First-principles data

## AlN, Sc_Al-V_N complex, charge -1, spin 1, about Cs symmetry, nucleus: Al with 4 N at 1.89 to 1.90 Å, 4.84 Å from the atom with the most spin
HSE results
²⁷Al quadrupolar coupling constant: 1.75 MHz
EFG asymmetry (V_xx − V_yy)/V_zz: 0.04
spin density integrated over the atom's Voronoi cell: 0.008 electrons
s-orbital spin population in the atom's PAW sphere: 0.002 electrons
p-projected spin magnetization within the atom's PAW sphere: 0.003 electrons
d-orbital spin population in the atom's PAW sphere: 0.001 electrons

## substrate-free ZrO2 film 6 cation layers thick, cut parallel to the (100) plane of the antipolar Pbca crystal, indexed on a 10.1 × 5.3 × 5.1 Å cell, with 2 H2O taken up on each face per 27 Å² cell
HSE06 on r²SCAN+rVV10 geometries results
remark: not checked against measurements; the bare film is only metastable; sensitive to the arrangement of H
ionisation energy minus that of the adsorbate-free film (taken from the bulk valence band edge, mean of both sides): -0.41 eV

## amorphous In-Ga-Zn oxide (In:Ga:Zn = 1:4:1), O atom (bonded to 3 Ga; 3.80 Å from the defect) at an O vacancy holding two H (charge +2; as one H on metal and a hydroxyl; the missing O was bonded to 2 Ga and 1 Zn; nearest metals Ga at 1.8 Å, Ga at 1.9 Å, Zn at 2.6 Å, Ga at 2.9 Å and Ga at 3.7 Å)
r²SCAN results
remark: not checked against measurements; a learned potential made the glass; without the cell's charged background, about 0.2 eV higher per unit of positive charge; with the core hole its sign may differ
initial-state ΔBE(O 1s) vs. the O mean in the defect-free film: 0.88 eV
initial-state contribution to the O 1s binding energy shift, referenced to the same atom with no defect present: 0.31 eV

## initially bare monoclinic HfO2(-111), after adsorbing 3.1 HCl per nm², 1.31 nm² cell
RPBE//r²SCAN+rVV10 results
remark: a rebuilt layer, which a real surface needn't reach
change in the vacuum level from the unmodified surface, with potentials aligned deep in the slab: 0.33 eV

## Nb diffusion along the Ru(0001)/Ti-terminated TiN(111) coincidence interface, matched at 16:13 surface cells, rotated by 13.9°, TiN strained by 0.3% and 0.3%
r²SCAN results
remark: this method missed its lab check; an idealized interface
Q ∥ [2-1-10] (incl. any defect formation): 4.16 eV
Q ∥ [01-10] (incl. any defect formation): 4.16 eV
activation energy in the easiest direction minus the bulk value: -0.89 eV
segregation-corrected activation energy difference, Q_gb + E_seg − Q_bulk (easiest direction): -1.08 eV

## reaction 2 Ni(acac)2(g) + 13/2 [AlH(CH3)2]2(g) → Ni2Al3(s) + 4 Al(acac)(CH3)2(g) + 6 Al(CH3)3(g) + 13/2 H2(g), acac: acetylacetonate
ωB97M-V with measured sublimation enthalpies and rev-vdW-DF2's formation energy of the solid results
remark: this method missed its lab check
enthalpy change of the reaction at 298 K: -8.92 eV

## S at an O vacancy near the interface of SiO2 with the polar faces of 4H-SiC, 0.7 Å into the amorphous SiO2 from interface 2, the C face, (000-1), of 4H-SiC against SiO2
HSE results
remark: one site in one model
integrated spin density in charge state 0: 0.00 μB
shortest interatomic distance from the S atom to a bonded neighbour, C, charge state 0: 1.814 Å
net atomic charge on the S atom from IAO population analysis, charge state 0: -0.13 e

## initially bare Si(100), with buckled dimers (p(2×2)), after adding 10.2 Cl per nm², one impact of a neutral 15 eV Ar atom, incident along the normal, aimed at a point 0.1 Å from the highest Si atom, on a line that passes 1.85 Å from Cl 1.0 Å above the top and 0.10 Å from Si at the top, slab at 0 K, depths below the host's highest atom, negative above it
r²SCAN molecular dynamics results
remark: one trajectory, not a mean
projectile kinetic energy at 70.7 fs: 1.44 eV
projectile kinetic energy at 94.7 fs: 1.56 eV
projectile kinetic energy at 118.7 fs: 1.54 eV

## H-terminated Ge(110) surface, one H atop each top Ge atom, after Br substitution of 8.8 H nm⁻², 1.36 nm² cell
HSE06//r²SCAN+rVV10 results
remark: a rebuilt layer, which a real surface needn't reach; r2SCAN+rVV10 missed its lab check on level shifts
change in the vacuum level from the unmodified surface, with potentials aligned deep in the slab: 1.50 eV

## ZrN(100) + 4.8 S/nm² (adsorbed on the bare surface), 0.84 nm² cell
r²SCAN+rVV10 results
remark: a rebuilt layer, which a real surface needn't reach
Q_Bader (mean) of added S bound to 2 Zr: -1.05 e
mean length of the S-Zr bonds formed by added S with Zr coordination number 2: 2.505 Å

## aqueous [Rh(C3H4N2)(H2O)5]³⁺ ion, octahedral, singlet, ligand bound by 1 ring N, protonated at ring N; ligand, in any protonation state: pyrazole
B3LYP-D4/C-PCM with no outer waters results
bond length r(O-H) at the H bearing the most positive charge: 0.976 Å
vibrational zero-point energy: 539.5 kJ mol⁻¹
number of atoms coordinated to Rh: 6

## Os3(CO)9Se2 in the solid state, molecular crystal, space group P-1, 2 formula units per primitive cell
rev-vdW-DF2 results
density: 4.074 g cm⁻³
lowest zone-center optical phonon frequency: 20 cm⁻¹

## ZrSiO4 (I41/amd), P on Si's site next to Y on Zr's site, charge 0, atom: O with 1 P at 1.53 Å, 1 Zr at 2.23 Å and 1 Y at 2.44 Å, 1.5 Å from the defect
PBEsol ΔSCF on r²SCAN geometries results
remark: such values missed their lab check
O 1s XPS chemical shift relative to the defect-free host: 0.85 eV

## HfZrO4 (Pc), Rh on Hf's site, net spin 1 μB at charge 0 and 0 μB at charge -1
HISS results
remark: the host also self-traps holes; such barriers missed their lab check, and real ones can be far lower
non-radiative hole-capture barrier by Marcus theory, starting from charge state -1: 0.43 eV

## NbC (Fm-3m), La migration by the vacancy mechanism, on Nb's site, paired with a vacancy of Nb
RPBE on r²SCAN geometries results
remark: the same calculation in r2SCAN missed its lab check; the ideal crystal is unstable in this method; may not be converged with the cell's size; an upper bound
extrinsic diffusion activation energy (fixed vacancy concentration): 3.53 eV

## alpha-Al2O3 (R-3c), C on Al's site next to Ca on Al's site, charge -2, atom: O with 1 C at 1.32 Å, 2 Al at 1.94 to 2.11 Å and 1 Ca at 2.14 Å, 1.3 Å from the defect
r²SCAN ΔSCF results
remark: such values missed their lab check
O 1s XPS chemical shift relative to the defect-free host: 0.71 eV
initial-state O 1s binding-energy shift with respect to the pristine crystal: 0.85 eV
final-state contribution to the O 1s core-level shift relative to the perfect crystal: -0.14 eV

## α-cristobalite SiO2(101) with 4.9 single silanols per nm², reaction O-SiH2(NEt2)* + H2O2 → O-SiH2(OOH)* + HNEt2 (co-reactant's ligand exchange; following O-H* + SiH2(NEt2)2 → O-SiH2(NEt2)* + HNEt2; the grafted Si is bonded to one O of the surface), 1.63 nm² cell
rev-vdW-DF2//r²SCAN+rVV10 results
remark: not checked against measurements
energy change on reactant adsorption (adsorbed minus separated): -0.58 eV
energy of reaction ΔE_r at the most favourable site studied (reactants and products both separated): -0.35 eV

## β-Si3N4 (P63/m), Tc on Si's site, charge +1, spin 1, about Cs symmetry
DD-PBE0 on HSE06 geometries results
spin population summed over all N atoms: 0.52 electrons
spin population summed over all Si atoms: 0.09 electrons
spin population summed over all Tc atoms: 1.39 electrons

## alpha-quartz GeO2 (P3121), N_O-Y_Ge complex, charge +1, spin 1/2, about C1 symmetry, nucleus: Ge with 3 O at 1.73 to 1.79 Å and 1 N at 1.89 Å, part of the defect, 1.89 Å from the atom with the most spin
DD-PBE0 on HSE06 geometries results
remark: a lower, rearranged state exists
nuclear quadrupole coupling constant C_Q of ⁷³Ge: 27.3 MHz
spin density integrated over the atom's Voronoi cell: 0.001 electrons

## ScAl3 (Pm-3m), randomly distributed Zr_Sc substitutional defects, 5.8 per 100 lattice sites, or 23% of the Sc sites
GGA-PBEsol results
Fermi-level DOS per atom: 0.33 states/(eV atom)

## aqueous cleavage of the Sn-O bond of Sn(CH3)(OH)2-OSn(OH)2CH3 (a cluster model of a tin-oxo resist) by H2PO4⁻, 3 further explicit waters, etchant at 1 mol/L, a path on which the metal first binds the new group
LC-ωPBE-D3(BJ)/SMD//B3LYP-D4 results
remark: this method missed its lab check; no saddle was found, so a constrained structure stands in for it; includes the metal's uptake of water; the metal may hold too few waters; forms with a further bridge, which can be much lower, were left out
Gibbs energy of the third transition state relative to the separated reactants (Sn-O forms and Sn-O breaks, 25 °C): -22.5 kJ/mol

## amorphous ternary oxide containing indium and zinc in a mole ratio of 1 to 3, O atom (bonded to 5 Zn at 2.00 to 2.19 Å), defect-free, quenched sample 7
HSE06 on r²SCAN geometries results
remark: such values missed their lab check; a learned potential made the glass
¹⁷O quadrupole coupling C_Q (eQV_zz/h): 1.63 MHz

## surface reaction AlI3* → AlI2* + I* over NiAl(110) (Al/Ni termination) at a Me-amd coverage of 3.0 per nm², 1.64 nm² cell, Me-amd: N,N'-dimethylacetamidinate
r²SCAN+rVV10//rev-vdW-DF2 results
remark: the same calculation in rev-vdW-DF2 missed its lab check on clean surfaces' barriers; any barrier to entering the layer is left out; no saddle, as the path falls straight to the products; the top lies below the separated reactants or products
barrier along the proposed path, relative to the gas-phase reactant: -0.80 eV

## bare, unpassivated (110) GaAs, C atom (bonded to 3 H and C) of intact adsorbed Pt(MeCp)Me3, coverage 0.74 per nm²
r²SCAN ΔSCF on r²SCAN+rVV10 geometries results
remark: not checked against measurements; partly dissociated, with a bond stretched by over 18%
core-level C 1s binding-energy shift (relative to C bonded to 3 H and C in gaseous Pt(MeCp)Me3): -0.87 eV
initial-state part of the C 1s shift (relative to C bonded to 3 H and C in gaseous Pt(MeCp)Me3): 0.59 eV
final-state (screening) part of the C 1s shift (relative to C bonded to 3 H and C in gaseous Pt(MeCp)Me3): -1.46 eV

## Si migration along the Σ9 (114)[1-10] symmetric tilt GB of bcc W
r²SCAN results
remark: this method missed its lab check
segregation energy relative to the most stable site in bulk W (negative = favourable): -1.72 eV

## clean Ir(111), band of the rock of CH3 bonded to N (the 2nd highest in wavenumber of 3 such; one mode per cell) at the reacting site before the step SiMe3* → SiMe2* + Me* (earlier: SiMe3(NMe2) dissociates at its bond to NMe2), 1.0 nm² cell
GGA-PBEsol results
remark: not checked against measurements
absolute IR intensity A per cell (E-field perpendicular to the surface): 0.0 km/mol

## TaN (Fm-3m), freestanding 0.88-nm-thick (100)-oriented thin film, 4 atomic layers, 300 K, current along [011]
PBEsol + non-self-consistent spin-orbit coupling on rescaled r²SCAN geometries results
remark: not checked against measurements
G_ball/W (ΔE_F = -0.2 eV): 15.8 G₀/nm
G_ball/W (ΔE_F = -0.1 eV): 15.9 G₀/nm
G_ball/W (ΔE_F = +0.1 eV): 16.7 G₀/nm
G_ball/W (ΔE_F = +0.2 eV): 16.9 G₀/nm

## Al2SiO5 on GaN(0001), Ga atom (bonded to 3 N at 1.91 to 1.94 Å and 1 Cl at 2.19 Å; bonded to the added Cl; 1.1 Å into the GaN from the interface at the Ga face (0001) of GaN) at a Ga dangling bond (backed by three N) with added Cl (charge 0; 0.1 Å into the GaN from the interface at the Ga face (0001) of GaN) in a stack
HSE06 ΔSCF results
remark: atoms' shifts narrowly missed their lab check; one small model of the interface; includes a wider rearrangement of the stack
Ga 2p BE shift vs. the same atom without the defect: 0.76 eV

## regular (non-defect) N atom near the Si4O5N2-on-Si(001) interface, 0.6 Å into the Si from interface 1, total charge +1, reaction: H in a bond of the channel → H on the interface's N
HSE results
remark: one path at one site in one model; not checked against measurements
forward barrier height: 1.39 eV

## the aqueous equilibrium [As(C2O4)(OH)] + H2O ⇌ [As(C2O4)(OH)2]⁻ + H⁺, ligand, in any protonation state: oxalate
PBE0-D3(BJ)/SMD//B3LYP-D4 with no outer waters and a literature proton hydration energy results
remark: the same calculation in ωB97M-V/SMD missed its lab check; the method's mean absolute error on like measurements is 4.1 log units
acidity constant pK_a at 25 °C: 3.8

## interstitial hydrogen near the interface between amorphous Al2O3 and monolayer MoS2, 0.3 Å into the monolayer MoS2 from interface 2, bonded to 1 O at charge +1, bonded to 1 S at charge -1
TASK results
remark: one site in one model; shallow levels aren't counted; includes a wider rearrangement of the stack; its depth differs with its charge
stable net charge for a Fermi energy anywhere between the band edges of the MoS2 monolayer: 1 e

## an adatom of Ni on the Se face on free-standing monolayer MoSSe (Janus 2H)
rev-vdW-DF2 results
remark: such values missed their lab check
E(0/+1) - E_VBM: -0.25 eV
E_CBM - E(0/+1): 1.87 eV
(+1/0) charge transition level relative to the vacuum level: -6.12 eV